Simulation summary

crystal; space group; method; result
Zr2Cu2Si2AsP; P4mm; r²SCAN; "zirconium 4d density of states at the Fermi energy per eV per zirconium atom 0.27; copper 3d density of states at the Fermi energy per eV per copper atom 0.038; silicon 3p density of states at the Fermi energy per eV per silicon atom 0.12; arsenic 4s density of states at the Fermi energy per eV per arsenic atom 0.003; arsenic 4p density of states at the Fermi energy per eV per arsenic atom 0.090; phosphorus 3p density of states at the Fermi energy per eV per phosphorus atom 0.097"
Ca2Ag3AlSn4; P-4m2; r²SCAN; "calcium 3d density of states at the Fermi energy per eV per calcium atom 0.16; silver 4d density of states at the Fermi energy per eV per silver atom 0.046; aluminum 3p density of states at the Fermi energy per eV per aluminum atom 0.045; tin 5s density of states at the Fermi energy per eV per tin atom 0.044; tin 5p density of states at the Fermi energy per eV per tin atom 0.30"